| crystal | system | functional | CQ(⁶⁹Ga) [MHz] | spin density integrated over the atom's Voronoi cell [electrons] |
|---|---|---|---|---|
| gallium nitride GaN | As on the N site neighboring B on the Ga site, charge +1, spin 1/2, about Cs symmetry, nucleus: Ga with 3 N at 1.92 to 1.93 Å and 1 As at 2.31 Å, 2.31 Å from the atom with the most spin, mean of 2 alike | PBEsol on HSE06 geometries | 11.1 | 0.014 |